According to HSE06 hybrid DFT, substitutional F on the O site in amorphous In-Ga-O (In:Ga = 1:5) (at an O site originally bonded to Ga at 1.82 Å, Ga at 1.85 Å, In at 2.13 Å) (remark: a learned potential made the glass; not checked against measurements; one site in one model) has a Fermi level, counted upwards from the conduction band minimum, at which the ion takes two electrons and parts into a neutral O vacancy and a distant ion (charge +1) of 0.19 eV.
According to HSE06 hybrid DFT, F on O's site in amorphous InGaZnO4 (mean over 6 sites with 1 In + 1 Ga + 1 Zn around the replaced O) (remark: a learned potential made the glass; not checked against measurements; some of the neutral vacancies are shallow in r2SCAN, and may ionise in a larger cell) has a Fermi level, counted upwards from the conduction band minimum, at which the ion takes two electrons and parts into a neutral O vacancy and a distant ion (charge +1) of 0.61 eV.